Simulation summary

| formula | symmetry | system | functional | remark | result |
|---|---|---|---|---|---|
| GaAs | F-43m | N on As's site at the Ga core of the 90° Shockley partial, Burgers vector 1/6⟨112⟩, line along ⟨110⟩, glide plane (111), core structure: glide set, with the double-period reconstruction, one defect per 16.0 Å of line | HSE06 on r2SCAN geometries | the same calculation in r2SCAN missed its lab check in Si | binding energy to the dislocation (positive if they attract, charge 0) 0.62 eV |
| GaN | P63mc | S substituting for N at an undissociated basal screw dislocation, Burgers vector 1/3⟨11-20⟩, line along ⟨11-20⟩, core structure: shuffle set, in the middle of a six-membered ring, one defect per 12.7 Å of line | HSE06 on r2SCAN geometries | the same calculation in r2SCAN missed its lab check in Si | binding energy to the dislocation (positive if they attract, Fermi level 0.16 eV above the valence band) 0.98 eV; binding energy to the dislocation (positive if they attract, Fermi level 2.98 eV above the valence band) 0.98 eV |
| ZnO | P63mc | Na_i at a perfect screw dislocation on the basal plane, Burgers vector 1/3⟨11-20⟩, line along ⟨11-20⟩, core structure: shuffle set, in the middle of a six-membered ring, one defect per 12.9 Å of line | r²SCAN | this method missed its lab check in Si | binding energy to the dislocation (positive if they attract, charge +1) 0.31 eV |
| AlAs | F-43m | arsenic on the aluminum sublattice at the Al-core 30° Shockley partial dislocation, Burgers vector 1/6⟨112⟩, line along ⟨110⟩, glide plane (111), core structure: glide set, with its core atoms paired along the line, one defect per 16.1 Å of line | HSE06 on r2SCAN geometries | the same calculation in r2SCAN missed its lab check in Si | binding energy to the dislocation (positive if they attract, charge 0) 1.34 eV |
| Ge | Fd-3m | N_i at the core of the undissociated screw dislocation, Burgers vector 1/2⟨110⟩, line along ⟨110⟩, core structure: glide set, reconstructed with a double period, one defect per 16.1 Å of line | HSE06 on r2SCAN geometries | the same calculation in r2SCAN missed its lab check in Si; an electronic state is unsure | binding energy to the dislocation (positive if they attract, Fermi level 0.17 eV above the valence band) 1.74 eV; binding energy to the dislocation (positive if they attract, Fermi level 0.42 eV above the valence band) 2.02 eV |
| Si | Fd-3m | 30° Shockley partial dislocation with an He interstitial, Burgers vector 1/6⟨112⟩, line along ⟨110⟩, glide plane (111), core structure: glide set, with its core atoms paired along the line, one defect per 15.4 Å of line | HSE06 on r2SCAN geometries | the same calculation in r2SCAN missed its lab check | binding energy to the dislocation (positive if they attract, charge 0) 0.68 eV |
| Ta | Im-3m | interstitial C at the ⟨100⟩ edge dislocation, Burgers vector ⟨100⟩, line along ⟨011⟩, glide plane (011), one defect per 9.3 Å of line | RPBE on PBEsol geometries | the same calculation in r2SCAN missed its lab check | binding energy to the dislocation (positive if they attract) 0.81 eV |
| InP | F-43m | interstitial Li at the core of the 30° Shockley partial dislocation with In core atoms, Burgers vector 1/6⟨112⟩, line along ⟨110⟩, glide plane (111), core structure: glide set, with its core atoms paired along the line, one defect per 16.7 Å of line | r²SCAN | this method missed its lab check in Si; includes the potential of a charged line, which depends on the cell | binding energy to the dislocation (positive if they attract, charge +1) 0.36 eV |